Q: What does rev-vdW-DF2 give for the band of the Si-O stretch of O bonded to Hf and Si (mixed with the C-C stretch of CH3 bonded to C; one mode per cell) at the reacting site after the step O-H* + Hf(NEt2)4 → O-Hf(NEt2)3* + HNEt2 on OH-terminated α-cristobalite SiO2(101) with 4.9 single Si-OH groups per nm² (A_cell = 1.6 nm²) (remark: not checked against measurements; the product may have lower forms)?
A: The infrared intensity (per cell, field normal to the surface) is 3.3 km/mol.

Task: estimate the r2SCAN+rVV10 result for the band of the rock of CH3 bonded to C (mixed with the N-C stretch of CH3 bonded to N; the higher in wavenumber of 2 such; one mode per cell) at the reacting site after the step Si-H* + Hf(NEtMe)4 → Si-Hf(NEtMe)3* + HNEtMe on H-passivated Si(100)-2×1 surface made up of H–Si–Si–H dimers (A_cell = 1.2 nm²) (remark: not checked against measurements; the product may have lower forms).
Answer: infrared intensity (per cell, field normal to the surface) 1.8 km/mol